First-principles data

[r2SCAN+U+rVV10] CsCuVCl6 (C2): effective density of states for holes at T = 300 K = 7.9e+20 cm⁻³, energy separation to the next valence band of the same spin = 0.02 eV, absolute VBM↑–VBM↓ separation = 0.32 eV
[DFT-r2SCAN] LaRhSi (P4/nmm): V_zz(La) = -6.04 ×10²¹ V/m², EFG asymmetry (La) = 0.00, magnitude of e²qQ/h at the La site = 30.1 MHz, position of the highest-frequency peak in the lanthanum NQR spectrum = 6.45 MHz, V_zz(Rh) = -6.23 ×10²¹ V/m², EFG asymmetry (Rh) = 0.00
[DFT-r2SCAN] Sr4LaZn5 (P4/mmm): resistivity–mean free path product along the worst axis = 25.7 ×10⁻¹⁶ Ω m², current spin polarization = -5 %
[DFT-r2SCAN] Nb21S8 (I4/m): mean atomic volume = 16.5 Å^3/atom
[DFT-r2SCAN] Y2FeIr3P4 (P-4m2): plasma energy ħω_p = 2.05 eV, square root of the mean-square Fermi velocity = 2.45 ×10⁵ m/s, ρλ = 33.7 ×10⁻¹⁶ Ω m², ω_p,min = 1.25 eV, max. plasma freq. = 2.35 eV, product of bulk resistivity and mean free path (ρ_0λ) along the optimal axis = 26.7 ×10⁻¹⁶ Ω m²
[DFT-r2SCAN] ScPd6Ag (P4/mmm): ε″ (interband, 3 eV) = 12, ε″ (interband, 5 eV) = 5.7
[DFT-r2SCAN] Ti2Cu2Zn (Cmmm): net magnetization = 0.00 μB per atom
[r2SCAN+rVV10] TlHg2AlCl4 (P1): heat of formation = -1.21 eV atom⁻¹